{"compound": "Fe2CoPt2Ni", "space_group": "P4mm, tetragonal", "method": "DFT-PBEsol", "mean atomic volume [Å³ per atom]": 12.5}
{"compound": "GaAlB2N4", "space_group": "R3m, rhombohedral", "system": "biaxially strained by +1% in the (0001) plane", "method": "PET-MAD-S 1.6 (machine-learned potential)", "mean atomic volume [Å³ per atom]": 8.5}
{"compound": "Mg5S2Te3", "space_group": "I-4m2, tetragonal", "method": "vdW-DF-C09", "mean atomic volume [Å³ per atom]": 29.0}
{"compound": "ZrPt2S2Se4", "space_group": "P3m1", "method": "rVV10", "mean atomic volume [Å³ per atom]": 22.3}